formula	space group	system	functional	remark	result	measured
Co2HfSi2	I4/mmm	at 2 GPa	DFT (PBEsol)	without LO-TO splitting	highest zone-center phonon frequency 545 cm⁻¹	-
magnesium metagermanate	C2/m, No. 12	-	SCAN+rVV10	doubtful: it includes the strain energy of another functional's geometry	formation energy -2.45 eV per atom	MgGeO3 (phase not stated): formation enthalpy = -1208.3 kJ/mol (298 K)